compound & space group & case & method & result & experiment \\
\hline
β-tin nitride & - & neutral missing Sn atom (v_Sn), 28-atom supercell & HSEsol & theoretical widest gap near the Fermi level 0.634 eV; theoretical gap between filled and empty levels 0.634 eV; net spin moment of the cell 4 μB; largest spin moment on one atom 0.671 μB & undoped Sn3N4 (γ, spinel, Fd-3m): band gap = 1.6 eV (direct, approximate) \\
GeSi2N4 & Imma & C substituting for N (next to 1 Ge and 3 Si), 12.5% C & PBE+D3(BJ) & theoretical widest gap near the Fermi level 0.927 eV; theoretical gap between filled and empty levels 0.000 eV & - \\
SiGe₃C₄ & P4̄3m, cubic & Si-site In (In_Si), 1-in-4 replacement & r2SCAN meta-GGA & theoretical widest gap near the Fermi level 1.848 eV; theoretical gap between filled and empty levels 0.000 eV & - \\
SnSiO₄ & I4̄, tetragonal & - & HSE06@PBE & theoretical widest gap near the Fermi level 5.081 eV; theoretical gap between filled and empty levels 5.081 eV & - \\